DFT results

crystal; system; method; remark; result
gaseous BCl2(PH3); name: dichloro(phosphine)boron; CCSD(T)//ωB97X-D3(BJ); not checked against measurements; "first vertical ionization energy 6.56 eV; adiabatic IE 6.10 eV; vertical EA 0.27 eV; adiabatic electron affinity 1.02 eV; anion vertical detachment energy 3.19 eV"
amorphous In-Ga oxide (In:Ga = 2:1); "In atom (neighbours O at 2.15, 2.17, 2.21, 2.30, 2.42, 2.46 and 2.58 Å; nearest metal In at 3.08 Å; 4.04 Å from the defect) at an O vacancy (charge +1; the missing O was bonded to 4 In; nearest metals In at 1.9 Å, In at 2.1 Å, In at 2.3 Å, In at 2.5 Å and Ga at 3.4 Å)"; HSE06 on r2SCAN geometries; "a learned potential made the glass; it may ionize in a larger cell; this form is never the stable one in HSE06"; "s-orbital spin population in the atom's PAW sphere 0.006 electrons; n_p↑ − n_p↓ within the atomic PAW sphere 0.000 electrons; net spin of d character in the atom's projector augmented-wave sphere 0.000 electrons"
amorphous 5:1:3 indium-gallium-zinc oxide; O atom (neighbours In at 2.05 Å (which has 5 O), In at 2.10 Å (6 O), In at 2.12 Å (6 O)), defect-free, quenched sample 3; r2SCAN ΔSCF; "not checked against measurements; a learned potential made the glass"; oxygen 1s core-level binding energy minus its mean value in the film without defects -0.56 eV
silicon (100)-(2×1) with a single hydrogen on each dimer atom; "etch step (*Si)2SiF2 + HF(g) → (*Si)SiF3 + *SiH (HF breaking the Si-Si back bond; once the site has reacted with 1 HF), 1.18 nm² cell"; transition-state theory on r2SCAN+rVV10; this method missed its lab check on barriers; "base-10 logarithm of the forward rate per unoccupied site in s⁻¹, from the gas at 1 Torr, 25 °C -14.9; base-10 logarithm of the forward rate per unoccupied site in s⁻¹, from the gas at 1 Torr, 250 °C -7.3; base-10 logarithm of the forward rate per unoccupied site in s⁻¹, from the gas at 1 Torr, 600 °C -3.1; log10 k_ads→TS (s⁻¹) at 25 °C, adsorbed state as reactant -10.1; log10 k_ads→TS (s⁻¹) at 250 °C, adsorbed state as reactant -0.6; log10 k_ads→TS (s⁻¹) at 600 °C, adsorbed state as reactant 4.4"